Calculated properties

YbRa2SbO6 (space group #225)
functional: r²SCAN
ΔE to next VB (same spin): 0.04 eV